First-principles data

HSE predicts that IrCu (space group Pm-3m) has a net magnetic moment of 0.58 μB/atom.
r2SCAN+D3(BJ) predicts that NbWMoSe6 (space group Cm) has a lattice constant a of 12.89 Å, a lattice constant b of 3.363 Å, a lattice constant c of 10.07 Å, a density of 7.498 g/cm³, a mean distance to the nearest neighbour of 2.534 Å and a β of the conventional cell of 120.8 °.
r²SCAN predicts that Ba4Pt2AuZn (space group P-6m2, No. 187) (remark: doubtful: the average over energy may be far from the value at the Fermi level itself, and can even change the other way) has a density of states within about 0.2 eV of the Fermi level of 0.682 states/eV per atom.
rSCAN predicts that HfTe (space group P4/nmm, No. 129) has a density of states within about 0.2 eV of the Fermi level of 0.564 states/eV per atom and a mean Fermi velocity of 3.320 10⁵ m/s.
GGA-PBEsol predicts that BaAgCuBi2 (space group P4/nmm, No. 129) (remark: without LO-TO splitting) has a highest zone-center phonon frequency of 162 cm-1.
When unstrained CdSiAs2 (chalcopyrite, I-42d) is measured, the band gap is 1.6 eV (298 K). r²SCAN predicts that chalcopyrite cadmium silicon diarsenide (under uniaxial strain of +2% in the [001] direction, other dimensions fixed) has a computed band gap of 0.97 eV.
Experiment gives unstrained In2Ge2O7 (C2/m) a band gap of 4.43 eV. TM predicts that thortveitite-type indium digermanate (-2.4% (100) biaxial strain) has a computed band gap of 2.15 eV.
BEEF-vdW gives Sc4As2Se3 (space group C2/m) (remark: doubtful: the gap is so narrow that the bands may be inverted) a mean electron effective mass of 0.41 m_e.
r²SCAN gives NiAuCu3In (space group P-6m2, No. 187) a volume of 14.1 Å³/atom.
HSE gives ordered CaZr0.5Ti0.5O3 (space group P4/mmm, No. 123) a computed band gap of 3.17 eV.
MACE-MPA-0 (machine-learned potential) predicts that Zn5SeTe4 (space group I-4) has a lowest optical phonon at the zone centre (negative if imaginary) of 60.96 cm⁻¹.
HSE predicts that Mg2SnCdSe4 (space group C2/m) has a computed smallest direct gap of 2.192 eV.